Computed values

α-cristobalite SiO₂(101) terminated by 4.9 non-geminal single silanol groups per nm², reaction O-Hf(C5H5)(NMe2)(OH)* + H2O → O-Hf(C5H5)(OH)2* + HNMe2 (co-reactant's ligand exchange; following O-H* + HfCp(NMe2)3 → O-Hf(C5H5)(NMe2)2* + HNMe2 and then O-Hf(C5H5)(NMe2)2* + H2O → O-Hf(C5H5)(NMe2)(OH)* + HNMe2; the grafted Hf is bonded to one O of the surface), periodic surface cell, 1.63 nm² by transition-state theory on rev-vdW-DF2//r2SCAN+rVV10 (remark: r2SCAN+rVV10 missed its lab check on barriers) => log10(k/s⁻¹) from the adsorbed state at 300 °C 8.9, log10(k/s⁻¹) from the adsorbed state at 400 °C 9.2
bare Si(001)-2×1, reaction NH3(g) → NH2* + H* (dissociative adsorption) at facing atoms of two dimer rows (bare Si and bare Si), slab area 2.36 nm² per cell by transition-state theory on HSE06-D3(BJ)//r2SCAN+rVV10 (remark: r2SCAN+rVV10 missed its lab check on barriers; its electronic state is in doubt; the path was followed in a higher electronic state) => log10(k/s⁻¹) from the adsorbed state at 1000 °C 7.7
otherwise unpassivated Si(001)-(2×1) with Ge in the topmost layer, reaction H* + H* → H2(g) (recombinative desorption) at neighbouring atoms of two dimers in one row (Ge-H and Ge-H), periodic surface cell, 2.36 nm² by transition-state theory on RPBE//r2SCAN+rVV10 (remark: r2SCAN+rVV10 missed its lab check on barriers; a state with two lone dangling bonds may have a lower, spin-polarized form) => common logarithm of the rate constant in s⁻¹ for going from the path's initial state over the barrier at 400 °C 4.0, common logarithm of the rate constant in s⁻¹ for going from the path's initial state over the barrier at 600 °C 6.2, common logarithm of the rate constant in s⁻¹ for going from the path's initial state over the barrier at 800 °C 7.5, common logarithm of the rate constant in s⁻¹ for going from the path's initial state over the barrier at 1000 °C 8.4